Calculated properties

We ran rev-vdW-DF2 on the saddle-point configuration for an inward F hop at the (Al,Ru)-terminated RuAl(110) surface (F overlayer of areal density 5.3 nm⁻² (4 atoms per cell), most weakly held atom between its optimal sites on the surface and no more than 2.15 Å beneath it, remainder left adsorbed) and found that its frequency ν of the softer of the two F vibrations perpendicular to the diffusion path, host held fixed is 321 1/cm and its higher of the two F vibrational frequencies perpendicular to the path (host atoms fixed) is 386 1/cm. We ran rev-vdW-DF2 on interstitial F in the subsurface of Co/Si-terminated CoSi(100) (most stable subsurface site within 2.15 Å of the surface, 1.3 F per nm²) and found that its wavenumber ν̃ of the lowest of three localised fluorine vibrations in a static lattice is 244 1/cm, its F local vibrational mode (LVM) frequency, middle of three, host frozen is 353 1/cm and its highest of the three vibrational frequencies of F (host atoms fixed) is 410 1/cm. When the transition state for diffusion of F into the Sc-terminated ScSi(010) surface (axes c < a < b, the most weakly bound atom of an adsorbed layer of 10.3 F atoms/nm² (6 per cell), with the others left on the surface, between its most stable site on the surface and that up to 2.15 Å deep) is calculated with rev-vdW-DF2 (remark: rough, as the saddle is mainly a motion of other atoms; the saddle leads to a state with another adatom moved), the frequency ν of the softer of the two F vibrations perpendicular to the diffusion path, host held fixed is 139 1/cm and the higher of the two F vibrational frequencies perpendicular to the path (host atoms fixed) is 447 1/cm. We ran r2SCAN on an extra F atom in amorphous W36Si14N50 (in one cell, at the most stable site, with nearby atoms Si 1.64, W 2.22, N 2.58 Å away) (remark: a most stable site has a host atom moved to another place, and a lower one may have been missed; a learned potential made the glass) and found that its wavenumber of the lowest of three localised fluorine modes in a rigid host is 243 1/cm, its vibrational wavenumber of F in the frozen host (intermediate of three modes) is 294 1/cm and its highest of the three F vibrational frequencies with host atoms fixed is 608 1/cm. We ran r2SCAN on an excess fluorine atom in a-Ti35Si22N43 (in one cell, at the most stable site, with nearby atoms Si 1.70, Ti 2.28, Ti 2.61, Ti 2.67 Å away) (remark: a most stable site has a host atom moved to another place, and a lower one may have been missed; a learned potential made the glass) and found that its wavenumber of the lowest of three localised fluorine modes in a rigid host is 222 1/cm, its vibrational wavenumber of F in the frozen host (intermediate of three modes) is 289 1/cm and its highest of the three F vibrational frequencies with host atoms fixed is 535 1/cm.